greenockite (cadmium sulfide), Pb incorporated on the Cd sublattice; r2SCAN+rVV10; Bader charge on Pb for defect charge state q = +2: 1.29 e; Bader charge on Pb for defect charge state q = +1: 1.12 e; Bader charge on Pb for defect charge state q = 0: 1.04 e